Computed values

HSE06 gives Hg on Al's site in wurtzite AlN (P63mc) (charge +1, spin 1, about Cs symmetry, nucleus: Al with 4 N at 1.87 to 1.90 Å, 3.84 Å from the atom with the most spin, mean of 2 alike) (remark: the isotropic part lacks core polarization) an isotropic component of the aluminum-27 hyperfine interaction of -3.67 MHz and an axial part b of the aluminum-27 hyperfine interaction (A∥ = A_iso + 2b) of 0.51 MHz.